First-principles data

According to DFT-r2SCAN, PtAu2Zn (P4/mmm) has a ΔEf of -0.3 eV per atom.

According to DFT-r2SCAN, MnNi₆Zn (P4/mmm, No. 123) has a C11 of 340 GPa, a C12 of 72.4 GPa, a C13 of 161 GPa, a C33 of 256 GPa, a C44 of 136 GPa and a C66 of 51.3 GPa.

At the r2SCAN+rVV10 level, LiPb2BrCl4 (C2/m) shows a m*h (18° off [101]) of 0.86 m0, a hole effective mass along the b axis of 1.0 m0 and a m*h (4° off [10−1]) of 1.7 m0.

According to DFT-r2SCAN, CaAuZnAl₂ (Imm2, No. 44) has an ε′(633 nm) of -8.9 and an imaginary part of the relative permittivity at 633 nm of 18.

According to r2SCAN+rVV10, CsLiMgS₂ (C2/m, No. 12) has a volume per atom of 25 Å³/atom.

According to DFT-r2SCAN, Y3Cu9Al2 (Immm) has a C44 of 46.0 GPa, a C55 of 29.9 GPa and a C66 of 46.8 GPa.

According to r2SCAN+U, NiAuO₂ (P6₃/mmc, No. 194) has a computed band-gap energy (incl. SOC) of 0.00 eV.

At the r2SCAN+rVV10 level, CuInTeS (I2₁2₁2₁, No. 24) shows an EFG tensor eigenvalue Vzz for Cu of -2.20 ×10²¹ V/m², a η of the EFG at Cu of 0.65, a Cu quadrupolar coupling magnitude of 11.7 MHz, a maximum copper nuclear quadrupole resonance (NQR) frequency of 6.25 MHz, an EFG tensor eigenvalue Vzz for In of -3.59 ×10²¹ V/m² and a η of the EFG at In of 0.17.